Simulation summary

transition-state theory on rev-vdW-DF2//r2SCAN+rVV10 predicts that diethylzinc adsorbed on a full inhibitor layer of (dimethylamino)trimethylsilane (bound by SiMe3(NMe2) + H* → SiC3H9* + C2H7N; 2.5 per nm²), less one molecule per cell, on amorphous HfO2 surface with an OH density of 6.7 nm⁻² (1.19 nm² supercell, gas pressure 10 Pa) (remark: not checked against measurements; one patch of a glass that a learned potential made; with estimated vibrations) has a log₁₀ of the equilibrium fractional surface coverage of the undissociated molecule at 250 °C, reactions excluded of -6.8.
transition-state theory on rev-vdW-DF2//r2SCAN+rVV10 predicts that H2 adsorbed on TiN(111), with a full layer of O in the places of the next N, and H on one O in three, carrying the product of O-H* + MoO2Br2 → O-MoO2Br* + HBr (0.93 nm² cell, gas at 10 Pa) (remark: not checked against measurements; the reference surface relaxed to a lower form) has a log₁₀ of the equilibrium fractional surface coverage of the undissociated molecule at 250 °C, reactions excluded of -7.0.
transition-state theory on r2SCAN+rVV10 gives tricarbonyl(trimethylenemethane)ruthenium adsorbed on a full inhibitor layer of 1,2-ethanedithiol (bound by ethanedithiol → C2H5S2* + ½ H2; 3.2 per nm²), less one molecule per cell, on clean (0001) surface of ruthenium (1.57 nm² supercell, gas pressure 10 Pa) (remark: not checked against measurements; the inhibitors move aside, over an unknown barrier; with estimated vibrations) a log₁₀ of the equilibrium fractional surface coverage of the undissociated molecule at 250 °C, reactions excluded of 0.0.
transition-state theory on HSE06-D3(BJ)//r2SCAN+rVV10 predicts that H2 adsorbed on methylated amorphous SiO2 (a model of SiOCH), with 2.8 Si-CH3 and 1.4 OH per nm², carrying the product of O-H* + Ru(dmpd)2 → O-Ru(dmpd)* + Hdmpd (1.45 nm² supercell, gas pressure 10 Pa) (remark: not checked against measurements; one patch of a glass that a learned potential made; the precursor's own reaction is doubtful; the slab may have a lower form) has a log₁₀ of the equilibrium fractional surface coverage of the undissociated molecule at 250 °C, reactions excluded of -5.9.
transition-state theory on optB88-vdW//r2SCAN+rVV10 gives dicarbonyl(methylcyclopentadienyl)(nitrosyl)molybdenum adsorbed on a full inhibitor layer of aniline (bound by aniline → C6H6N* + ½ H2; 2.7 per nm²) on bare W(110) (1.48 nm² cell, gas at 10 Pa) (remark: not checked against measurements; with estimated vibrations) a log₁₀ of the equilibrium fractional surface coverage of the undissociated molecule at 250 °C, reactions excluded of -5.4.